First-principles data

Formula	Symmetry	Method	Remark	Formation enthalpy [eV/atom]
YRuGe3	I4mm	r2SCAN	-	-0.54
SnPbSi4C2Ge4	Cm	r2SCAN	-	0.30
Ni2Sn	Fd-3m	PBEsol	-	-0.06
V-phase Sc2AlSi2	-	LDA	-	-0.80
Ga2AlP2As	Imm2	PBEsol	-	-0.42
InGa4N5	R3m	r2SCAN	-	-0.48
CsClF6	R-3m	mBEEF	-	-1.29
BaMn2PAs	I4mm	r2SCAN	doubtful	-0.75
Ta2W3C5	Amm2	vdW-DF3-opt1	doubtful: it includes the strain energy of another functional's geometry	-0.25
RbInC2O6	R-3	mBEEF	-	-1.82
Ti4WCo3	P4/mmm	rVV10	-	-0.29
Ti3NbSi8	Cm	vdW-DF	doubtful: it includes the strain energy of another functional's geometry	-0.32
NiPt5Rh2	I4/mmm	r2SCAN	-	-0.04
AgPb2Br5	C2/c	r²SCAN+rVV10+SOC	doubtful: it includes the strain energy of another functional's geometry	-1.02
Lu6SeS12	R-3	HSE06	doubtful: it includes the strain energy of another functional's geometry	-1.59
Cs2Ag2Si3C	Pmm2	r2SCAN	-	0.59